amorphous SiO2 with 2.1 OSiMe3 and 2.1 OH per nm², etch step (*O)3Si(OSi(CH3)3) + HF(g) + H2O(g) → (*O)2SiF(OSi(CH3)3) + *OH + H2O(g) (HF breaking the Si-O back bond, with H2O as the proton's relay), at the Si that starts bonded to O at 1.59, O at 1.61, O at 1.65 and O at 1.65 Å, whose 1.61 Å bond breaks, 1.45 nm² cell by RPBE//r2SCAN+rVV10 (remark: r2SCAN+rVV10 missed its lab check on barriers; one patch of a glass that a learned potential made; one site of one small amorphous model; the saddle covers only part of the step) → activation barrier relative to the adsorbed reactants 1.55 eV, ΔETS vs. isolated reactants 1.22 eV, transition-state energy relative to the adsorbed products 1.03 eV
Ti(C3H2O4)2(OH)2²⁻ ion in water solution, octahedral, singlet, ligand bound by 4 carboxyl O; ligand, in any protonation state: malonate by B3LYP-D4/C-PCM with no outer waters → largest harmonic wavenumber 3805 cm^-1
perovskite BaZrO3 with 1 Al for Zr and 1 Ta for Zr in 8 formula units, lowest arrangement found, stress-free, space group Pm-3m, pseudocubic axes a ≤ b ≤ c, single domain at 0 K and fixed strain by r2SCAN+rVV10 with PBEsol's Born charges and ε∞ (remark: not checked against measurements) → εr along c between E = −1 and +1 MV/cm 48.3, induced polarization along c at 1 MV/cm 4.19 μC/cm2, stored energy density at 1 MV/cm along the c axis 2.06 J/cm³
lone Cu adatom on the Ge-alloyed Al(111) surface, with Ge in 25% of top-layer sites by r2SCAN+rVV10 (remark: this method missed its lab check on metal adatoms; the added element's arrangement is assumed; one such structure, met by chance) → Ead from the free atom, after surface incorporation or rearrangement -4.265 eV
cubic yttrium sesquioxide (#206), vacancy-N pair (V_Y–N_O), charge -3, spin 1/2, on the Y site with 6 O at a mean 2.28 Å, about C1 symmetry, nucleus: N with 3 Y at 2.22 to 2.31 Å, part of the defect and with the most spin by DD-PBE0 on HSE06 geometries → isotropic ¹⁴N hfcc 17.0 MHz, ¹⁴N anisotropic hyperfine constant b (A∥ = a + 2b) 36.0 MHz, CQ(¹⁴N) 6.81 MHz, Voronoi atomic spin population ρ 0.908 electrons
elementary step Ta(CH3)2(NH)Cl2(ad) → Ta(CH3)(NH)Cl2(ad) + CH3(ad) on ε-TaN(10-11) terminated by N atoms by RPBE//rev-vdW-DF2 → activation barrier relative to the adsorbed reactant 0.78 eV
otherwise hydrogen-terminated Ge(001) 2x1 surface, reaction B2H6(g) → BH3* + BH3(g) (dissociative adsorption; one BH3 stays on the Ga atom) at the two atoms of one dimer (bare Ge and bare Ga), 2.56 nm² surface cell by rev-vdW-DF2//r2SCAN+rVV10 (remark: not checked against measurements) → adsorption energy prior to reaction, negative for binding -0.31 eV, energy of reaction between isolated reactants and isolated products 0.73 eV
additional Ar atom in a-Ti37Al27C36, in one cell, at the highest saddle of the easiest endless path, with nearby atoms Al 2.55, Al 2.60, Al 2.65, Al 2.85, Al 3.07, Al 3.11, Al 3.22, Ti 3.45, Ti 3.56 Å away by r2SCAN (remark: a learned potential made the glass) → Ar net atomic charge (Bader partitioning) -0.30 e, approximate partial molar volume of argon (per atom) 34.8 Å3, greatest distance moved by a host atom (one of the aluminum atoms) 2.10 Å
amorphous In-Ga-Zn oxide (In:Ga:Zn = 2:3:1), In atom (neighbours O at 2.03, 2.08, 2.09 and 2.20 Å; nearest metal Zn at 3.10 Å; 2.44 Å from the defect) at an O vacancy (charge +2; the missing O was bonded to 1 In, 1 Ga and 1 Zn; nearest metals Zn at 2.3 Å, In at 2.4 Å, Ga at 2.6 Å, In at 3.0 Å and In at 3.2 Å) by r2SCAN (remark: not checked against measurements; a learned potential made the glass; includes a lasting rearrangement of the glass; without the cell's charged background, about 0.2 eV higher per unit of positive charge; with the core hole its sign may differ) → initial-state chemical shift of the In 1s binding energy from its mean in the defect-free film 1.19 eV, defect-induced initial-state shift in the In 1s binding energy of the same atom 0.80 eV
a-CaMgSi2O6, reaction Ca-O + H2 → Ca-H + H-O of one molecule with one Ca-O bond, typical site, 2.47 Å Ca–O bond between the attacked Ca (bonded to 5 O) and the leaving O (bonded to 1 Si, 2 Mg and 1 Ca, at 92°, 97° and 117° to the bond) by r2SCAN+rVV10 (remark: a learned potential made the glass; other bonds change too; includes a lasting rearrangement of the glass) → change in zero-point energy on reaction (from the free molecule and the empty glass) 0.20 eV
shorted MIM capacitor with a wurtzite Al0.67Sc0.33N(0001) dielectric and Pt(111) electrodes, 8 cation planes thick, ordered alloy with zigzag chains of the rarer cation, fcc Pt strained to fit the film, single domain, with 1/3 O added for each outermost cation at its top interface, polarized toward the top interface by RPBE on r2SCAN+rVV10 geometries (remark: not checked against measurements; an interface reacted) → change in electron barrier height at the top interface relative to the stoichiometric interface -1.18 eV
aqueous complex formation ([Pd(C2H8N2)(H2O)2]^2+ + C2H8N2 = [Pd(C2H8N2)2]^2+ + 2 H2O), ligand, in any protonation state: ethylenediamine by ωB97M-V/C-PCM//B3LYP-D4 with no outer waters (remark: the same calculation in ωB97M-V/SMD missed its lab check) → binding constant expressed as log10 K at 25 °C 28.0
aqueous oxidation of the Si-As bond of SiH2(OH)-AsH2 (a cluster model of arsenic-doped silicon) by H2SO5, microsolvated by 3 additional waters, 1 M etchant with its components preassociated, oxidation via a stepwise route by r2SCAN-D4/SMD//B3LYP-D4 (remark: this method missed its lab check) → ΔG(separated reactants → reactant complex) at 25 °C 12.9 kJ mol⁻¹, G(TS1) − G(separated reactants) for As–O formation and O–O scission at 25 °C 40.1 kJ mol⁻¹, Gibbs energy of the intermediate relative to the separated reactants (with the bond whole after the oxidant has split, 25 °C) -263.2 kJ/mol, ΔG of TS2 relative to the separated reactants (Si–O formation and Si–As cleavage, 25 °C) -248.7 kJ mol⁻¹, relative Gibbs energy of the post-reaction complex (25 °C, separated reactants as zero) -368.0 kJ mol⁻¹
cubic gallium monoarsenide, Cl dopant on an As site (Cl_As), charge state 0, C_2v symmetry by RPBE at r2SCAN's lattice → Cl–Ga separation averaged over 2 neighbours of the defect's chlorine atom (64-site supercell, single-k-point sampling) 2.431 Å
bare monoclinic WO3(001), reaction TiCl4 → TiCl3* + Cl* (dissociative adsorption), 1.08 nm² cell by RPBE//r2SCAN+rVV10 (remark: r2SCAN+rVV10 missed its lab check on barriers) → activation barrier relative to the adsorbed state 0.38 eV, energy of the transition state above the separated reactants 0.97 eV, reverse activation barrier Ea(rev) -0.05 eV, overall barrier height, largest energy difference between any state and a later, higher one 1.02 eV
amorphous In-Ga-Zn oxide (In:Ga:Zn = 5:1:6), In atom (bonded to 5 O; 3.78 Å from the defect) at an O vacancy holding one H (charge -1; as H on metal; the missing O was bonded to 4 Zn; nearest metals Zn at 1.8 Å, Zn at 1.9 Å, Zn at 2.1 Å, Zn at 2.1 Å and Ga at 3.5 Å) by r2SCAN (remark: not checked against measurements; a learned potential made the glass; it may ionize in a larger cell; metals trap two of the electrons, and in HSE06 such forms are almost never as stable as charge +1; without the cell's charged background, about 0.2 eV higher per unit of positive charge; with the core hole its sign may differ) → initial-state chemical shift of the In 1s binding energy from its mean in the defect-free film -0.08 eV, defect-induced initial-state shift in the In 1s binding energy of the same atom -0.51 eV
amorphous oxide of In and Zn in the atomic ratio 1:1, Zn atom (bonded to 5 O; 3.00 Å from the defect) at interstitial H (charge -1; as H on metal; nearest metals In at 1.8 Å, In at 1.9 Å, Zn at 2.9 Å, Zn at 3.0 Å and Zn at 3.2 Å) by r2SCAN (remark: such values missed their lab check; a learned potential made the glass; usually not the lowest form at this charge) → zinc-67 quadrupolar coupling C_Q 25.3 MHz, asymmetry parameter η of the electric field gradient tensor 0.51
(10-10) surface of LaCl3, top La atom (originally bonded to 8 Cl) carrying 1 HCOO (the surface has 1 Cl fewer), 1.96 nm² surface cell by r2SCAN+rVV10 → Bader atomic charge of La 2.18 e, total Bader charge on the ligands -0.72 e, outward shift of the La atom 0.03 Å, shortest La–surface bond length 2.90 Å, number of unbroken bonds between the La atom and the surface 7
the reaction acac* → CH3C(O)CC(CH3)O* + H* on Co/Si-terminated CoSi2(110), acac: acetylacetonate by harmonic transition-state theory on optB88-vdW//rev-vdW-DF2 (remark: the same calculation in rev-vdW-DF2 missed its lab check on barriers) → log10 of the rate constant of the forward reaction in s⁻¹ at 200 °C 7.9, log10 of the rate constant of the forward reaction in s⁻¹ at 300 °C 8.9, log10 of the rate constant of the forward reaction in s⁻¹ at 400 °C 9.7
amorphous oxide of In and Zn in the atomic ratio 5:1, In atom (bonded to 5 O; 2.05 Å from the defect) at an O vacancy (charge +2; the missing O was bonded to 3 In; nearest metals In at 1.9 Å, In at 2.0 Å, In at 2.2 Å, In at 3.7 Å and In at 3.9 Å) by HSE06 on r2SCAN geometries (remark: such values missed their lab check, which had only other elements; a learned potential made the glass) → ¹¹⁵In nuclear quadrupole coupling constant (C_Q) -376 MHz
SiF3-SiH3 + HO2⁻ reaction in water (Si–Si bond oxidation, silicon cluster model), 3 extra explicit H2O, [etchant] = 1 M, multistep oxidation pathway by ωB97M-V/C-PCM//B3LYP-D4 (remark: this method missed its lab check; in ωB97M-V/SMD it lies below a neighboring minimum, so is no barrier from that side) → ΔG‡ for Si-O bond cleavage via TS3 measured from the separated reactants at 25 °C -45.1 kJ mol⁻¹
α-aluminum(III) oxide, Y-Hf pair (Y_Al–Hf_Al), charge -1, atom: O with 2 Al at 1.80 to 2.02 Å, 1 Hf at 2.05 Å and 1 Y at 2.09 Å, 2.0 Å from the defect by r2SCAN → net Bader charge on O in the ground state -1.51 e, shift in the QTAIM atomic charge of O from its value in the defect-free crystal 0.16 e
HCl adsorbed on Al-terminated RuAl(100) precovered with 5.6 Cl per nm², surface cell area 1.07 nm² by r2SCAN+rVV10//rev-vdW-DF2 (remark: the same calculation in rev-vdW-DF2 missed its lab check on clean surfaces; an adsorbed state may be short-lived; the search may have missed a lower arrangement of the layer; it binds differently on the clean surface) → ΔE_ads relative to the clean surface (positive = weaker adsorption) -0.54 eV
normal Al-O bond near the interface of a-Al2O3 on beta-Ga2O3(-201), 1.1 Å into the amorphous Al2O3 from interface 2, total charge 0, reaction: Al-O + H2 → Al-H + H-O by HSE06 (remark: one path at one site in one model; not checked against measurements) → ΔE‡ (forward) 1.13 eV, backward barrier 0.08 eV, energy difference between final and initial states, E_f − Ei 1.06 eV
amorphous indium gallium zinc oxide with an atomic ratio of In:Ga:Zn = 10:1:1, In atom (bonded to 5 O; 3.81 Å from the defect) at an O vacancy holding one H (charge -1; as H on metal; the missing O was bonded to 2 In and 1 Ga; nearest metals In at 1.6 Å, In at 2.1 Å, Ga at 2.4 Å, Zn at 3.6 Å and In at 3.9 Å) by r2SCAN (remark: such values missed their lab check, which had only other elements; a learned potential made the glass; it may ionize in a larger cell; metals trap two of the electrons, and in HSE06 such forms are almost never as stable as charge +1) → ¹¹⁵In nuclear quadrupole coupling constant (C_Q) 236 MHz, asymmetry parameter η of the electric field gradient tensor 0.60
Ni(CH2CHCH2)2(ads) on NiAl(100) with Al termination by detailed balance with unit sticking on optB88-vdW//rev-vdW-DF2 (remark: the same calculation in rev-vdW-DF2 missed its lab check on binding energies) → log10(k_des/s⁻¹) at 200 °C -21.1, log10(k_des/s⁻¹) at 300 °C -14.1, log10(k_des/s⁻¹) at 400 °C -9.3
Br abstraction from ZrBr4* by adsorbed Al(CH3CH(CH2)CH3)2, giving Al(CH3CH(CH2)CH3)2Br* and ZrBr3*, on D023-structured ZrAl3(110) with Al termination by RPBE//rev-vdW-DF2 (remark: further bonds break past the saddle) → ETS − EIS, with the reactants adsorbed separately as the initial state 0.68 eV
amorphous In-Ga-Zn oxide (In:Ga:Zn = 4:1:1), O atom (bonded to 3 In and 1 Ga at 1.90 to 2.26 Å), defect-free, quenched sample 5 by r2SCAN (remark: such values missed their lab check; a learned potential made the glass) → ¹⁷O NMR quadrupolar coupling parameter C_Q -2.72 MHz, asymmetry parameter η of the electric field gradient tensor 0.20
3R-moly disulfide (#160), Ca dopant on a Mo site (Ca_Mo) by DD-RSH-CAM → (0/-) level relative to the valence band maximum 0.07 eV, (0/-) level's depth below the conduction band minimum 1.26 eV, (-/2-) level relative to the valence band maximum 0.66 eV, (-/2-) level's depth below the conduction band minimum 0.66 eV
shorted MIM capacitor with a wurtzite Al0.67Sc0.33N(0001) dielectric and Mo(110) electrodes, 8 cation planes thick, ordered alloy with zigzag chains of the rarer cation, bcc Mo strained to fit the film, abrupt single-domain model, with Hf in place of all the outermost cations at its top interface, polarized toward the top interface by RPBE on r2SCAN+rVV10 geometries (remark: not checked against measurements) → change in electron barrier height at the top interface relative to the stoichiometric interface -0.42 eV
alpha-germanium, Sb–vacancy pair (E center) (V_Ge–Sb_Ge), ground-state configuration in each charge state by r2SCAN (remark: the spin is unsure) → lowest principal value of the defect elastic dipole, q = -1, Fermi energy at the valence-band maximum (expansion positive) -5.9 eV, median eigenvalue of Pij for q = -1 and EF = Ev (positive = lattice expansion) -5.9 eV, largest principal value of the elastic dipole tensor in charge state -1 with the Fermi level at the VBM (positive for lattice expansion) 0.4 eV
4H-SiC(000-1), with one H on each top C atom, after replacing 12.2 H per nm² by I, reaction H(surface) + 1/2 I2(g) → I(surface) + 1/2 H2(g), 0.98 nm² cell by RPBE//r2SCAN+rVV10 (remark: r2SCAN+rVV10 missed its lab check on metals; a rebuilt layer, which a real surface needn't reach; on the hexagonally stacked one of this polytype's two terraces) → coverage-averaged reaction energy, 0 → this coverage 1.80 eV